Computed values

We ran DFT-r2SCAN on ScPt7 (Fm-3m) and found that its K0 is 242 GPa.
We ran derived from HSE06, and from the study of self-trapping (r2SCAN, with the carrier's self-interaction removed), with any spin-orbit correction on CaAl₄O₇ (C2/c) and found that its theoretical band gap (including any spin-orbit correction) minus the self-trapped hole level depth is 3.31 eV.
When Ba₄CaCrSi₈B₄O₂₈ (Fmm2) is calculated with PBE0, the E_form is -2.95 eV atom⁻¹.
We ran r2SCAN+rVV10 on MgSnP₂ (I-42d) and found that its mass density is 3.44 g/cc, its E_hull (compound itself excluded from the hull) is -3 meV per atom and its atomization energy per atom is 3.50 eV atom⁻¹.